formula, symmetry, case, theory, remark, substitution energy [eV]
Ba2Al4Si3Ge, C222, "Sb substituting for Si (5-fold site), 1 in 9", r2SCAN+SOC, doubtful: it includes the strain energy of another functional's geometry, -0.13
Nb2Ba4O9, P6_3/m, "Sr atom occupying a Ba lattice site (site 3 of 3), 1 in every 8 substituted", SevenNet-0+D3(BJ) (machine-learned potential), -, -0.20
Al2IrO6, P4_2/mnm, "Zn atom occupying an Al lattice site, 1 in every 8 substituted", DFT-PBEsol, -, 5.40
Zn2Hg4CdTe7, Imm2, "Sb atom occupying a Te lattice site (site 3 of 7), 1 in every 14 substituted", r2SCAN+D3(BJ)-ATM, -, 1.28